First-principles data

IrPS [No. 198] by DFT-r2SCAN => Bader partial charge averaged over Ir sites 0.20 e, Bader partial charge averaged over P sites 0.34 e, Bader partial charge averaged over S sites -0.53 e